DFT (PBEsol) gives the (1 0 0) tetragonal SrPbHf2O6 surface (space group I-42m, No. 121) (thickness t = 11.4 Å) a surface energy per unit area of 1.28 J m-2.
DFT-LDA gives the (100) surface of rutile GeO2 (space group P42/mnm) (15.6 Å film) a surface energy per unit area of 1.34 J m-2.
MACE-MPA-0 (machine-learned potential) predicts that the (1 1 0) tetragonal Hf2Ta3C5 surface (space group I4/mmm, No. 139) (thickness t = 9.1 Å) has a surface energy per unit area of 1.93 J m-2.
DFT (PBE) predicts that the (11-20) rhombohedral bismuth antimonide surface (space group R3m, No. 160) (thickness t = 4.4 Å) (remark: doubtful: it includes the strain energy of another functional's geometry) has a surface energy per unit area of 0.19 J m-2.
DFT (PBE) gives the (0 0 1) B20 iron monosilicide surface (thickness t = 4.4 Å) (remark: doubtful: it includes the strain energy of another functional's geometry) a surface energy per unit area of 2.37 J m-2.
DFT (PBEsol) gives the (110) surface of NbP (space group I41md) (3.5 Å film) a surface energy per unit area of 2.42 J m-2.
r2SCAN meta-GGA predicts that the (1 0 0) orthorhombic TiSiGe surface (space group Fdd2, No. 43) (thickness t = 4.9 Å) (remark: doubtful: it includes the strain energy of another functional's geometry) has a surface energy per unit area of 1.17 J m-2.
MACE-MPA-0 (machine-learned potential) predicts that the (10-10) surface of CoNiTe4 (space group P-3m1) (10.0 Å film) has a surface energy per unit area of 0.45 J m-2.
PET-MAD-S 1.6 (machine-learned potential) gives the (11-20) CuPt-ordered GaAlAs2 surface (space group R3m, No. 160) (thickness t = 14.0 Å) a surface energy per unit area of 0.78 J m-2.
DFT (PBEsol) predicts that the (0 1 0) orthorhombic CoNiGeSi surface (space group Pmc21, No. 26) (thickness t = 11.7 Å) has a surface energy per unit area of 2.23 J m-2.
DFT (PBEsol) gives the (10-10) surface of CaMg2 (space group P63/mmc) (10.8 Å film) a surface energy per unit area of 0.71 J m-2.
DFT-LDA predicts that the (1 0 0) R-diniobium pentoxide surface (space group C2/m, No. 12) (thickness t = 19.3 Å) (remark: doubtful: it includes the strain energy of another functional's geometry) has a surface energy per unit area of 0.95 J m-2.
SevenNet-0 (machine-learned potential) predicts that the (0 1 0) orthorhombic Ge2N2O surface (space group Cmc21, No. 36) (thickness t = 5.8 Å) has a surface energy per unit area of 1.47 J m-2.
DFT (PBEsol) predicts that the (100) surface of Ni2MnGa (space group I4/mmm) (7.5 Å film) has a surface energy per unit area of 2.13 J m-2.
DFT (PBEsol) gives the (0001) trigonal Ni2In3 surface (space group P-3m1, No. 164) (thickness t = 5.3 Å) a surface energy per unit area of 1.14 J m-2.
MEAM (force field) gives the (1 0 0) monoclinic NiPt surface (space group C2/m, No. 12) (thickness t = 13.1 Å) a surface energy per unit area of 1.70 J m-2.